MgHg₂Te₃ (Cmc2₁, No. 36), (1 0 0) facet, 20.6 Å thin film / HSE06 / average nearest-neighbour interatomic distance 2.795 angstrom / z_max − z_min of the slab's atomic positions 18.71 angstrom / minimum interatomic distance 2.743 angstrom
AgIn₅, thin (110)-oriented layer, around 9 angstroms thick, outermost indium swapped out for gallium / PBEsol / average nearest-neighbour interatomic distance 2.801 angstrom / distance between the outermost atomic planes 7.810 angstrom / nearest-neighbor distance between a substituted site and the rest of the film 2.747 angstrom
eta-UO₃, (1 0 0) facet, 7.8 Å thin film / HSE06 / average nearest-neighbour interatomic distance 1.876 angstrom / z_max − z_min of the slab's atomic positions 7.725 angstrom / minimum interatomic distance 1.746 angstrom
In7GaSe5S3 (Pm), sheet, 2 layers / r2SCAN+D3(BJ) / average nearest-neighbour interatomic distance 2.542 angstrom / distance between the outermost atomic planes 13.79 angstrom / average layer-to-layer distance 8.333 angstrom